Simulation summary

According to r2SCAN+rVV10+SOC, trigonal MgZn$_{5}$S$_{3}$Te$_{3}$ (P31m) (remark: doubtful: it includes the strain energy of another functional's geometry) has an enthalpy of mixing ΔH$_{mix}$ from the P3m1 end members Mg$_{2}$STe and Zn$_{2}$STe of 37.78 meV atom⁻¹.

According to vdW-DF-cx, Mg2Zn4S3Te3 (Cm) (remark: doubtful: it includes the strain energy of another functional's geometry) has an enthalpy of mixing ΔH$_{mix}$ from the P3m1 end members Mg$_{2}$STe and Zn$_{2}$STe of 8.532 meV atom⁻¹.